First-principles data

* La4ZrTi3Si4 (I-42m, #121): SCAN+rVV10 ΔEf -0.60 eV atom⁻¹
* Ca5TaN4F2 (Amm2, #38): DFT-r2SCAN lattice constant a 6.993 angstrom, lattice parameter b 9.608 angstrom, c 5.785 angstrom
* Ga2GeS (I-42d, #122), (110) slab, 15.8 Å film: PBEsol+D3 computed electronic band gap 0.97 eV
* double perovskite NaBa2O6I: DFT-r2SCAN average volume per atom 14.5 Å3/atom
* Co4NiSi5 (P4/m, #83): PBEsol+DMFT largest paramagnetic-state d-shell local moment at long times 0.212 Bohr magnetons, largest instantaneous d-electron local moment 1.307 Bohr magnetons
* Fe3Sn (Pm-3m, #221): PBEsol+DMFT largest paramagnetic-state d-shell local moment at long times 1.809 Bohr magnetons, largest instantaneous d-electron local moment 2.321 Bohr magnetons, effective mass enhancement 4.891
* CsCl-type cobalt aluminide, Sb dopant on a Co site (Sb(Co)), 1 in 16: DFT-r2SCAN (remark: doubtful: the cells may be in different spin or electronic states, so their differences needn't come from the stated change) D(E) averaged from about 0.4 eV below to about 0.4 eV above EF 0.368 states/eV per atom, net spin magnetization integrated over the cell 8.128 Bohr magnetons
* layered lithium niobite, Pb dopant on a Nb site (Pb(Nb)), 1 in 8: DFT-PBEsol substitution energy 7.52 eV
* wolframite InTaO4 (P2/c), Hg substituting for In, 1 in 8: r2SCAN+D3(BJ) (remark: doubtful: it includes the strain energy of another functional's geometry) substitution energy 5.55 eV
* Pb2SeTe (Pmn21), (110) surface, 12.6 Å film: HSEsol E_vac − E_CBM 3.94 eV
* TiVRu4Ni2 (Cmmm, #65): DFT (LDA) (remark: doubtful: it includes the strain energy of another functional's geometry) mixing enthalpy with respect to P4/mmm VRu2Ni and P4/mmm TiRu2Ni -2.778 meV/atom
* rutile SnO2 (P42/mnm), (101) surface, 13.3 Å film: DFT-HSE06 surface energy 1.63 J m-2